We ran DFT (PBE) on Li2PbO2 (P-3m1) and found that its density-of-states mass of the holes is 2.291 mₑ and its holes' distance to the next band at their edge is 1.07 eV. We ran r2SCAN meta-GGA on BiI2Cl (Imm2) and found that its density-of-states mass of the holes is 5.00 mₑ, its holes' distance to the next band at their edge is 0.33 eV and its holes' least distance to the next band, among the states near their edge is 0.18 eV. When MgCl₂ (R3̄m, #166) is calculated with DFT (PBE), the density-of-states mass of the holes is 11.524 mₑ and the holes' distance to the next band at their edge is 0.14 eV. When Tl₃ScCl₆ (Fm3̄m, #225) is calculated with r2SCAN meta-GGA, the density-of-states mass of the holes is 1.737 mₑ, the holes' distance to the next band at their edge is 1.24 eV, the ratio of the heavier carrier's mean mass to the lighter one's is 1.47 and the mean mass of the heavier carrier is 1.09 mₑ. We ran r2SCAN meta-GGA on LiCuHfS3 (Cmc21) and found that its density-of-states mass of the holes is 1.93 mₑ, its holes' distance to the next band at their edge is 0.21 eV, its holes' least distance to the next band, among the states near their edge is 0.08 eV and its limited density-of-states mass of the electrons is 1.35 mₑ. When YCuS₂ (Pnma, #62) is calculated with r2SCAN meta-GGA, the density-of-states mass of the holes is 1.302 mₑ and the holes' distance to the next band at their edge is 0.09 eV. We ran r2SCAN+rVV10 on CsYTe₂ (P6₃/mmc, #194) and found that its density-of-states mass of the holes is 2.47 mₑ, its holes' distance to the next band at their edge is 0.00 eV and its holes' least distance to the next band, among the states near their edge is 0.00 eV. When half-Heusler ScAuSn (F4̄3m, #216) is calculated with r2SCAN meta-GGA, the density-of-states mass of the holes is 1.881 mₑ, the holes' distance to the next band at their edge is 0.00 eV and the complexity factor of the electrons is 4.9. We ran r2SCAN meta-GGA on Tl₂CuScBr₆ (Fm3̄m, #225) and found that its density-of-states mass of the holes is 10.385 mₑ, its holes' distance to the next band at their edge is 0.00 eV, its ratio of the heavier carrier's mean mass to the lighter one's is 1.74 and its mean mass of the heavier carrier is 2.83 mₑ. When Zr2I3Cl (Cm) is calculated with r2SCAN meta-GGA, the density-of-states mass of the holes is 1.90 mₑ, the holes' distance to the next band at their edge is 0.38 eV, the holes' least distance to the next band, among the states near their edge is 0.22 eV, the contrast between the electrons' and the holes' directions is 15.1 and the mean mass of the heavier carrier is 1.28 mₑ. We ran DFT (PBE) on tetragonal BaCu₂S₂ and found that its density-of-states mass of the holes is 5.134 mₑ and its holes' distance to the next band at their edge is 0.00 eV.